| Crystal | Case | Method | Remark | Result |
|---|---|---|---|---|
| bare (0001) face of ruthenium | reaction TiCl4 → TiCl3* + Cl* at a full inhibitor layer of aniline (bound by aniline → C6H6N* + ½ H2; 1.9 per nm²), less one molecule per cell,, 1.57 nm² cell | rev-vdW-DF2//r²SCAN+rVV10 | not checked against measurements; from a constrained structure, not a true saddle; other bonds change too | E_TS − E(separated reactants) -2.92 eV; inhibitor-induced shift in transition-state energy (inhibited minus uninhibited surface, each at its best site) -0.15 eV |
| gas-phase reaction Ru(EtCp)2 + NH3 → Ru(EtCp)(NH2) + EtCpH | - | r²SCAN-D4//PBE0-D3(BJ) | not checked against measurements | reaction enthalpy change, ΔH_rxn (298 K) 282.9 kJ/mol |
| an isolated pair of neutral Mg and Ni atoms | lowest electronic state found, the interaction energy over the bare nuclei's repulsion | scalar-relativistic r²SCAN | not checked against measurements | V(r)/[Z₁Z₂e²/(4πε₀r)] at a separation of 1 Å 0.0105; V(r)/[Z₁Z₂e²/(4πε₀r)] at a separation of 1.1 Å 0.00708; V(r)/[Z₁Z₂e²/(4πε₀r)] at a separation of 1.2 Å 0.00481; V(r)/[Z₁Z₂e²/(4πε₀r)] at a separation of 1.3 Å 0.00330; V(r)/[Z₁Z₂e²/(4πε₀r)] at a separation of 1.4 Å 0.00226; V(r)/[Z₁Z₂e²/(4πε₀r)] at a separation of 1.5 Å 0.00152 |
| zincblende boron nitride | fluorine-on-nitrogen substitution, charge +1, 1 unpaired electron, no free-carrier scattering | HSE06 (partly with r²SCAN force constants) + T-matrix and Boltzmann transport | the same calculation in r2SCAN missed its lab check on dopants that give free carriers; the defect's scattering is probably a little low; leaves out scattering by the defect's spin or reorientation; from a small supercell, whose images affect the defect strongly; rough, as an atom is too loosely held to be harmonic; rough, as its distortion may be an artifact of one k-point | critical defect density n_c for a 10% loss of lattice thermal conductivity (LTC) at 300 K 3.8e+18 cm⁻³; critical defect density n_c for a 50% loss of lattice thermal conductivity (LTC) at 300 K 5e+19 cm⁻³ |
| free-standing TiO2(101) thin film (rutile, P42/mnm, 4 cation layers) | bare | one-shot HSE06 on r²SCAN+rVV10 orbitals and geometries | not checked against measurements; one-shot gaps come out too wide in this compound; the k-mesh can miss a band edge | χ (bulk CBM, two-surface average) 3.77 eV |
| gas-phase dissociative ionization e⁻ + SiH3Me → SiH2Me⁺ + H + 2 e⁻ | - | r²SCAN-D4//ωB97X-D3(BJ) | not checked against measurements | thermochemical threshold E_th(0 K) 11.25 eV |
| PCl3 adsorption complex on clean Cu(111) | coverage 1.14 per nm², intact | r²SCAN+rVV10 | at best metastable, as a reacted form is lower in r2SCAN+rVV10 | net atoms-in-molecules (Bader) charge on the adsorbate -0.09 e; ΔWF on adsorption -0.27 eV |
| gas-phase reaction WCp2H2 + HF → WCp2HF + H2 | - | PBE0-D3(BJ) | - | magnitude of the imaginary frequency at the transition state 837 cm-1; r‡(F···H), breaking 1.483 angstrom; r‡(W···H), breaking 2.232 angstrom; transition-state H-H bond length (bond being formed) 0.827 angstrom; TS W-F bond distance (bond being made) 2.502 angstrom |
| bare (110) face of tungsten | Mo(CO)6 adsorbed on a full inhibitor layer of 1-hexyne (bound by BuCCH → C6H9* + ½ H2; 5.4 per nm²), less one molecule per cell,, 1.48 nm² cell | r²SCAN+rVV10 | not checked against measurements; its electronic state is in doubt | energy change on adsorption of the intact molecule (negative if bound) -0.48 eV |
| amorphous oxide with a metal composition of In:Ga:Zn = 2:1:1 | O atom (neighbours Zn at 1.89 Å (which has 3 O), Zn at 2.01 Å (4 O), In at 2.11 Å (5 O), In at 2.27 Å (6 O); 2.7 Å from the defect) at an O vacancy (charge +1; the missing O was bonded to 2 In and 2 Zn; nearest metals Zn at 2.2 Å, In at 2.2 Å, In at 2.3 Å, Zn at 2.5 Å and Zn at 3.5 Å) | LAK on r²SCAN geometries | a learned potential made the glass; it may ionize in a larger cell; this form is never the stable one in HSE06 | atomic s spin population ρ_s in the PAW sphere 0.006 electrons; atomic p spin population (PAW sphere) 0.037 electrons |
| Ni adatom on Al-terminated D513 Ni2Al3(10-11) | ideal cut, lowest-energy termination | RPBE | not checked against measurements | effective formation energy with chemical potentials set by the stoichiometric bulk crystal at 300 °C 0.74 eV |
| HF2⁻ attack in water that cleaves the Ge–O bond of GeF3-OSiH3 (a molecular model of SiGe oxide) | 3 further explicit waters, etchant at 1 mol/L, an alternative to the lowest path found, associative path | LC-ωPBE-D3(BJ)/SMD//B3LYP-D4 | this method missed its lab check; rough, as a constrained structure stands in for a saddle | maximum Gibbs energy rise from the reactants or any minimum to a later transition state at 25 °C 44.7 kJ/mol |